DFT results

According to r²SCAN shifted to the HSE06 gap, CaCu2O3 [Cmmm] has a refractive index n (λ → ∞) of 2.39, an ε_∞ of 5.72, a refractive index n (λ = 589 nm) of 2.60, a Δn (long-wavelength limit) of 0.984, a birefringence Δn at 589 nm of 1.314 and a lowest photon energy with direct absorption coefficient α_dir ≥ 1 μm⁻¹ of 3.57 eV. At the DFT-r2SCAN level, orthorhombic SnIn5Zr6 [Immm] shows an average net Bader charge per Zr atom of 0.88 e, an average net Bader charge per In atom of -0.83 e and an average net Bader charge per Sn atom of -1.13 e. According to r²SCAN+rVV10, Ag3NbSe4 [P-43m] has a conduction-band density-of-states effective mass of 2.8 m0, an electron effective density of states (Nc) at room temperature of 1.1e+20 per cm³, an energy of the next conduction band above the lowest one of 0.29 eV, an effective hole mass of 0.74 m0, a hole DOS effective mass of 1.9 m0 and a valence-band effective DOS at room temperature of 6.5e+19 per cm³. At the r²SCAN+rVV10 level, hexagonal BiRuLa3 [P63/mmc] shows a theoretical VBM–CBM gap of 0.0 eV.